DFT results

Calculations on a Ga atom (with a share of the trapped electrons; neighbours O at 1.90, 1.94 and 1.99 Å; nearest metal Ga at 2.46 Å; 1.87 Å from the defect) at an O vacancy (charge 0; the missing O was bonded to 3 Ga; nearest metals Ga at 1.7 Å, Ga at 1.9 Å, Ga at 3.1 Å, Ga at 3.2 Å and Ga at 3.7 Å) in amorphous form of Ga₂O₃ with r2SCAN ΔSCF (remark: not checked against measurements; a learned potential made the glass; includes a lasting rearrangement of the glass) yield an EB(Ga 2p) − ⟨EB(Ga 2p, defect-free film)⟩ of -0.45 eV. Calculations on an O atom (bonded to 3 In at 2.08 to 2.17 Å) in amorphous ternary oxide containing indium and zinc in a mole ratio of 5 to 1 (quenched sample no. 1, free of defects) with r2SCAN (remark: such values missed their lab check; a learned potential made the glass) yield a ¹⁷O C_Q of 3.61 MHz and a quadrupolar asymmetry parameter ηQ of 0.77. With harmonic transition-state theory on r2SCAN+rVV10//rev-vdW-DF2, we obtain for the reaction HI* + O* → OH* + I* on Ni/Si-terminated NiSi(010) (axes b < a < c) (remark: the same calculation in rev-vdW-DF2 missed its lab check on barriers) a log₁₀(k_−1/s⁻¹), reverse step, per site with θ = 1 for each reacting adsorbate, T = 300 °C of 1.0. With transition-state theory on HSE06-D3(BJ)//r2SCAN+rVV10, we obtain for the reaction PH3(g) + H* → PH2* + H2(g) (exchange with a surface group; the two bonds swap partners) at a surface Si atom on H-passivated Si(001)-(2×1) with one P atom immediately below the reaction site (lateral cell area of 2.36 nm²) (remark: not checked against measurements; its electronic state is in doubt) a log10 of the rate constant in s⁻¹ from the adsorbed state at 800 °C of 3.4. With HSE06 ΔSCF on r2SCAN+rVV10 geometries, we obtain for a C atom (in C16H42N4Zr; bonded to 2 H, N and C; one of 8 alike) of reacted Zr(NEt2)4 (turned into C16H42N4Zr (with H2 from the slab, on O)) on α-cristobalite SiO₂(101) surface with 4.9 single silanol groups per nm² (θ = 0.61 nm⁻²) (remark: not checked against measurements; other products may be lower) a core-level C 1s binding-energy shift (relative to C bonded to 2 H, N and C in gaseous Zr(NEt2)4) of 0.81 eV. Calculations on a free-standing wurtzite (P6_3mc) GaN(112̄0) slab with 10 cation layers (29 Å² surface cell, 4 H₂O added to each of the top and bottom faces) with LDA on r2SCAN+rVV10 geometries (remark: not checked against measurements; some molecules are loosely bound and turn easily; sensitive to the arrangement of H) yield an absolute value of the vacuum-level discontinuity across the film of 0.01 eV. With PBE0-D3(BJ), we obtain for gaseous Hf(NMe2)3(OAc) a permanent dipole moment of 0.89 D, an E(HOMO) of -5.74 eV, a computed HOMO–LUMO gap of 5.43 eV, a zero-point correction of 776.5 kJ/mol, a standard absolute molar entropy, 298 K of 633 J/(mol K) and an ω of the strongest IR band (harmonic) of 1535 1/cm. With a collision-limit estimate on ωB97M-V//PBE0-D3(BJ), we obtain for the gas-phase reaction NbF4(SH) → NbF4 + SH (remark: not checked against measurements) a log10 of the upper-bound first-order rate constant (s⁻¹) in the high-pressure limit at 200 °C of -11.0, a log10 of the upper-bound first-order rate constant (s⁻¹) in the high-pressure limit at 300 °C of -6.0 and a log10 of the upper-bound first-order rate constant (s⁻¹) in the high-pressure limit at 400 °C of -2.5. Calculations on gaseous WCl5(NCMe) (name: (acetonitrile)pentachlorotungsten) with ωB97M-V without VV10//ωB97X-D3(BJ) (remark: not checked against measurements) yield a static isotropic electronic polarizability α_iso of 23.1 Å³. Calculations on the reaction RuCp2 → C10H9Ru* + H* (by C-H scission, on the surface's metal atoms; RuCp2 = bis(cyclopentadienyl)ruthenium) at a full inhibitor layer of pyridine (bound by pyridine → C5H4N* + ½ H2; 4.5 per nm²), less one molecule per cell, on bare TiN(100) slab (slab cell with a surface area of 1.78 nm²) with r2SCAN+rVV10 (remark: not checked against measurements; a higher saddle may lie on the way; from a constrained structure, not a true saddle; other bonds change too; the inhibitors move aside, over an unknown barrier) yield an apparent barrier (transition state vs. separated reactants) of 2.72 eV, an activation energy Ea referenced to the adsorbed state of 3.31 eV and a ΔETS = ETS(with inhibitor) − ETS(without inhibitor), best site on each surface of 1.98 eV. With HSE06 on r2SCAN+rVV10 geometries, we obtain for polar orthorhombic (Pca21) HfO2 with Ce on 6.25% of the cation sites ((001) film at -3% biaxial strain, one quasi-random Hf30Ce2O64 cell, uniform polarization reversal with the polar and spacer layers swapping roles) a computed E_gap (at the transition state) of 4.29 eV. Calculations on the recoil ejection of Se from the surface of WSe₂ in the monolayer limit (kick 25° from the outward normal at a random open azimuth to the Se atom, which has 3 Se-W bonds to the surface and is outermost, 1.51 nm² cell at 0 K, one trajectory after a recoil of 6.472 eV) with r2SCAN molecular dynamics yield a potential energy change at 14.73 fs of 1.39 eV, a potential energy change at 34.99 fs of 3.63 eV, a potential energy change at 59.7 fs of 5.06 eV, a potential energy change at 100.56 fs of 5.52 eV, a potential energy change at 142.56 fs of 5.68 eV and a potential energy change at 190.56 fs of 5.63 eV.